With r2SCAN, we obtain for tetragonal PbTiO3 in P4mm (at 8 GPa) a relative volume change of -8.759 %.
With PBE, we obtain for ordered Ba₀.₅Sr₀.₅HfO₃ in P4/mmm, #123 (at 2.5 GPa) a relative volume change of -1.519 %.
With PBEsol, we obtain for ordered NiS₀.₅Se₀.₅ in P6̄m2, #187 (at 3 GPa) a relative volume change of -1.922 %.
Calculations on FHg₂P in R3m, #160 (at 1.5 GPa) with PBEsol yield a relative volume change of -4.009 %.
With PBEsol, we obtain for Ba2PbZr3O9 in P4/mmm (at 5 GPa) a relative volume change of -2.806 %.
With PBEsol, we obtain for the scandium niobium oxide ScNbO₄ in P4̄m2, #115 (at 20 GPa) a relative volume change of -8.284 %.
Calculations on the titanium gallium antimonide Ti₆GaSb in P6̄m2, #187 (at 5 GPa) with r2SCAN yield a relative volume change of -3.530 %.
Calculations on ordered Hf₀.₇₅Ti₀.₂₅O₂ in P4̄m2, #115 (at 12 GPa) with PBE yield a relative volume change of -5.945 %.